Calculated properties

formula & case & functional & remark & result \\
\hline
wurtzite AlN with 16.7% Mg and 16.7% Ti on the cation sublattice & (0001) film at 0% biaxial strain, one quasi-random Al32Mg8Ti8N48 cell & HSE06 on r2SCAN+rVV10 geometries & this method missed its lab check & calculated bandgap (counting any defect levels) 2.74 eV \\
nitrogen substituting for oxygen in amorphous indium gallium zinc oxide (In:Ga:Zn = 2:1:3) & at an O site originally bonded to Ga at 1.87 Å, Zn at 1.97 Å, Zn at 2.02 Å, Zn at 2.20 Å & r²SCAN & a learned potential made the glass; not checked against measurements, and a related check on crystals missed; one site in one model & transition level ε(+/-) measured from the VBM 0.56 eV \\
gas-phase DI process e⁻ + Sn(OH)₃ → 2e⁻ + Sn(OH)₂⁺ + OH & - & CCSD(T)//ωB97X-D3(BJ) & not checked against measurements & thermochemical threshold at 0 K 11.34 eV \\
NH₃ on the hydroxylated (-111) facet of monoclinic-phase HfO₂ bearing both terminal (2.3 nm⁻²) and bridging (2.3 nm⁻²) OH & coverage 0.76 per nm², intact & r2SCAN+rVV10 & not checked against measurements & adsorption energy E_ads (negative = exothermic) -1.47 eV \\